Calculated properties

Ga3TiS6 in P-31m, no. 162, double counting: fixed, bands: pbesol, kelvin: 600 by PBEsol+DMFT at 600 K with a fixed double counting => DMFT magnetic-ion character of the band-edge states (lesser of the two edge values, 0 if there is no gap or a broad band defines it) 0.00 %
MoFeSi in Pnma, no. 62, double counting: fixed, bands: r2scan, kelvin: 600 by r2SCAN+DMFT at 600 K with a fixed double counting => DMFT magnetic-ion character of the band-edge states (lesser of the two edge values, 0 if there is no gap or a broad band defines it) 0.00 %